{"formula": "isolated Co adatom at the B-type step (triangular microfacet) on Rh(111)", "xc": "transition-state theory on PBEsol", "remark": "the same calculation in r2SCAN+rVV10 missed its lab check on barriers", "Γ_hop per path on the terrace at 25 °C [s⁻¹]": 3.7e+08, "Γ_hop per path on the terrace at 100 °C [s⁻¹]": 2.2e+09, "Γ_hop per path on the terrace at 250 °C [s⁻¹]": 1.8e+10, "Γ_hop per path on the terrace at 400 °C [s⁻¹]": 5.6e+10}
{"formula": "single Cu adatom at an Ag-substituted close-packed step of Cu(100), with every second edge atom replaced by Ag", "xc": "transition-state theory on PBEsol with r2SCAN+rVV10's prefactor", "remark": "the same calculation in r2SCAN+rVV10 missed its lab check on barriers; the adatom is metastable, as it's lower once it enters or rearranges the surface; the added element's arrangement is assumed", "Γ_hop per path on the terrace at 25 °C [s⁻¹]": 84, "Γ_hop per path on the terrace at 100 °C [s⁻¹]": 12000, "Γ_hop per path on the terrace at 250 °C [s⁻¹]": 3.2e+06, "Γ_hop per path on the terrace at 400 °C [s⁻¹]": 7.1e+07}